Formula; Space group; System; Method; Remark; Result
monoclinic ordered ZnS0.5Se0.25Te0.25; No. 12; -; PBEsol; -; electronic DOS in a window of about ±0.2 eV centered on the Fermi energy 0.183 states/eV per atom
tetragonal Ba2N; No. 129; -; r2SCAN+SOC; doubtful; electronic DOS in a window of about ±0.2 eV centered on the Fermi energy 0.519 states/eV per atom
Ta2AlC MAX phase; -; -; SCAN; -; electronic DOS in a window of about ±0.2 eV centered on the Fermi energy 0.311 states/eV per atom
rhombohedral Lu2AgC; No. 166; -; r2SCAN; -; "electronic DOS in a window of about ±0.2 eV centered on the Fermi energy 0.782 states/eV per atom; mean Fermi speed 3.581 10⁵ m/s; directionally averaged bare plasma frequency 4.092 eV; in-plane Drude plasma frequency 4.327 eV; ħω_p,c 3.574 eV; product of resistivity and electron mean free path, averaged over directions 12.22 10⁻¹⁶ Ω m²"
FePt2Zn; P4/mmm; -; r2SCAN+rVV10; -; "electronic DOS in a window of about ±0.2 eV centered on the Fermi energy 0.397 states/eV per atom; mean Fermi speed 6.591 10⁵ m/s; spin polarisation in the vicinity of the Fermi level -42.00 %; maximum atom-resolved spin moment 3.362 μ_B"
monoclinic ordered Ti0.5Zr0.5; No. 11; fixed TiTa cell; PBEsol; doubtful: a control may not isolate what it is meant to, or may not be quite as described; "electronic DOS in a window of about ±0.2 eV centered on the Fermi energy 1.236 states/eV per atom; directionally averaged bare plasma frequency 4.447 eV; product of resistivity and electron mean free path, averaged over directions 9.061 10⁻¹⁶ Ω m²"
CaLaPtCu; P3m1; -; HSE06; -; "electronic DOS in a window of about ±0.2 eV centered on the Fermi energy 0.426 states/eV per atom; mean Fermi speed 4.566 10⁵ m/s"
SrTaPt; P4/nmm; -; HSE06; -; "electronic DOS in a window of about ±0.2 eV centered on the Fermi energy 0.667 states/eV per atom; Voigt–Reuss–Hill shear modulus 30.73 GPa; Young's modulus (Voigt–Reuss–Hill average) 80.82 GPa; elastic stiffness coefficient c11 157.0 GPa; elastic stiffness coefficient c12 64.73 GPa; elastic stiffness coefficient c13 45.73 GPa"
cubic K2HfRuO6; No. 225; -; SCAN; doubtful: the run may have ended in a false, metastable or unconverged electronic or spin state; "electronic DOS in a window of about ±0.2 eV centered on the Fermi energy 0.518 states/eV per atom; maximum atom-resolved spin moment 0.002 μ_B"
tetragonal YCu2Sn; No. 139; fixed YRh2Sn cell; r2SCAN-L; -; "electronic DOS in a window of about ±0.2 eV centered on the Fermi energy 0.352 states/eV per atom; mean Fermi speed 7.090 10⁵ m/s"
Nb2GaC MAX phase; P63/mmc; +2.4% biaxial strain in the (10-10) plane; HSE06; -; "electronic DOS in a window of about ±0.2 eV centered on the Fermi energy 0.348 states/eV per atom; E(ε) − E(0) 19.66 meV per atom; mean in-plane stress σ_∥ (positive = tensile) 8.687 GPa"
tetragonal TiW; No. 139; -; LDA; -; electronic DOS in a window of about ±0.2 eV centered on the Fermi energy 1.423 states/eV per atom
orthorhombic Sr2PtP; No. 38; -; PBEsol; -; "electronic DOS in a window of about ±0.2 eV centered on the Fermi energy 0.587 states/eV per atom; mean Fermi speed 3.029 10⁵ m/s; Voigt–Reuss–Hill shear modulus 25.92 GPa; Young's modulus (Voigt–Reuss–Hill average) 67.06 GPa; directionally averaged bare plasma frequency 2.663 eV; product of resistivity and electron mean free path, averaged over directions 25.18 10⁻¹⁶ Ω m²"
rhombohedral MoRu3Si4; No. 146; -; r2SCAN; -; electronic DOS in a window of about ±0.2 eV centered on the Fermi energy 0.587 states/eV per atom
tetragonal ScIrSi3; No. 107; -; optB86b-vdW+U; -; electronic DOS in a window of about ±0.2 eV centered on the Fermi energy 0.319 states/eV per atom
rhombohedral Sr2Au3Ge; No. 166; -; r2SCAN+rVV10; -; electronic DOS in a window of about ±0.2 eV centered on the Fermi energy 0.374 states/eV per atom